With r2SCAN+D3(BJ), we obtain for CdI2-type silicon(IV) sulfide (space group #164) a total energy with respect to the P6322 structure of -226.6 meV/atom.